## Mn2PCl (R-3m)
DFT (PBE) results
formation energy from the elements: -0.37 eV per atom

## SbB5P6 (Amm2)
vdW-DF-cx results
remark: doubtful: it includes the strain energy of another functional's geometry
formation energy from the elements: 0.48 eV per atom

## LaGe2TaO8 (I-4m2)
SevenNet-l3i5 (machine-learned potential) results
formation energy from the elements: -2.28 eV per atom

## tetragonal CsF₈Mn₂Rb (P4/nmm, no. 129)
PBE+U results
formation energy from the elements: -2.95 eV per atom

## trigonal CsNaNbSe₂ (P3m1, no. 156)
PET-OMat-S (machine-learned potential) results
formation energy from the elements: -0.59 eV per atom

## monoclinic Hg₃Se₂SnTe₂ (Pm, no. 6)
DFT (r2SCAN) results
remark: doubtful: it includes the strain energy of another functional's geometry
formation energy from the elements: -0.16 eV per atom

## TaGe (P63/mmc)
revTPSS results
remark: doubtful: it includes the strain energy of another functional's geometry
formation energy from the elements: 0.46 eV per atom

## rhombohedral ordered Si₀.₅Ge₀.₅ (R3m, no. 160)
DFT (PBEsol) results
formation energy from the elements: 0.02 eV per atom